Computed values

- TaCrIrNi in Pmmm: r2SCAN (remark: doubtful; without LO-TO splitting) highest zone-center phonon 265 cm-1
- Ca3FeRuS8 in R3m: LDA density of states within about 0.4 eV of the Fermi level 0.530 states/eV per atom, spin polarisation near the Fermi level 3.10 %, largest spin moment on one atom 2.633 μB
- cesium lead iodide in Cmcm: PET-MAD-S 1.6 (machine-learned potential) elastic Debye temperature 108.1 K
- In3GaN3Sb in P3m1: r2SCAN+rVV10 volume 18.4 Å³/atom
- Cu2SnTe3 in Cc, -2% uniaxial strain along [001]: PBEsol volume 27.8 Å³/atom
- NaAcPb2S4 in Cmme: r2SCAN hole mass (harmonic mean over directions) 0.562 m_e, energy relative to the I4/mmm order 21.40 meV/atom
- Mg2ScAs2 in P-3m1, -1% biaxial strain in the (10-10) plane: SG4 theoretical band gap 0.00 eV
- W2CoNiAl4 in P4/mmm: HSE06 density of states within about 0.2 eV of the Fermi level 0.218 states/eV per atom